When trigonal nickel(III) phosphate (NiPO4) (P3121, no. 152) is calculated with DFT-PBE (remark: doubtful: the gap is so narrow that the bands may be inverted), the mean electron effective mass is 2.58 m_e.
We ran LDA (VWN) on SnMoS2Se2 (P3m1) (+1.6% biaxial strain in the (0001) plane) and found that its calculated band gap is 0.00 eV.
When trigonal CuNiSe2 (P3m1, no. 156) ((0001) plane strained biaxially by +2%, remaining dimensions unchanged) is calculated with DFT (LDA), the density of states within about 0.4 eV of the Fermi level is 0.614 states/eV per atom.
When CsPt2Se3 (R-3m) (-0.5% biaxial strain in the (0001) plane) is calculated with DFT-PBE, the hole mass (harmonic mean over directions) is 1.263 m_e.
When In6TeO12 (R-3) is calculated with DFT-PBEsol (remark: doubtful), the mean distance from the Te site to its 6 nearest neighbours is 1.958 Å.
When tetragonal PbVO3 (ferromagnetically ordered) is calculated with DFT-PBEsol, the lattice constant a is 3.751 Å, the lattice constant c is 4.721 Å, the density is 7.654 g/cm³ and the mean distance to the nearest neighbour is 1.931 Å. As measured, PbVO3 (tetragonal perovskite, P4mm) has a = 3.804, c = 4.677 Å (neutron powder diffraction).
When a two-dimensional crystal of iron diiodide (FeI2) is calculated with DFT-PBE, the mean distance to the nearest neighbour is 2.833 Å, the height between the outermost atoms is 3.228 Å, the lattice constant a is 4.031 Å and the mean distance from the I site to its 3 nearest neighbours is 2.833 Å.
When hexagonal CoTaS4 (P-6m2, no. 187) (pressure: 0.5 GPa) is calculated with rev-vdW-DF2, the lattice constant a is 3.279 Å, the lattice constant c is 11.27 Å, the density is 5.824 g/cm³, the mean distance to the nearest neighbour is 2.359 Å and the mean distance from the Co site to its 6 nearest neighbours is 2.251 Å.
We ran DFT-r2SCAN on hexagonal MgZn2O3 (P63mc, no. 186) and found that its mean electron effective mass is 0.26 m_e.
We ran MACE-MPA-0 (machine-learned potential) on tetragonal RuCu2Al (P4/mmm, no. 123) and found that its formation energy is 0.03 eV/atom.
When tetragonal W2MoGe3Si3 (I4mm, no. 107) is calculated with revTPSS, the formation energy is -0.36 eV/atom.
When tetragonal zinc tin antimonide (ZnSnSb2) (I-42d, no. 122) (pressure: 2 GPa) is calculated with SCAN, the volume is 30.0 Å³/atom.
We ran DFT (LDA) on trigonal ordered MoS1.5Te0.5 (P3m1, no. 156) (uniaxial strain ε = -1% along [11-20]) and found that its energy relative to the unstrained cell is 1.248 meV/atom and its uniaxial stress, positive in tension is -2.168 GPa.
When monoclinic InGaAlSb3 (Cm, no. 8) (input geometry with Cm symmetry, configuration 1) is calculated with DFT-PBEsol, the formation energy is -0.09 eV/atom.
When trigonal KAgBr2 (P-3m1, no. 164) (in the KAgCl2 lattice) is calculated with DFT-PBEsol, the mean electron effective mass is 0.27 m_e.
We ran PET-MAD-S 1.6 (machine-learned potential) on hexagonal ordered In0.75Ga0.25N (P63mc, no. 186) and found that its formation energy is -0.24 eV/atom.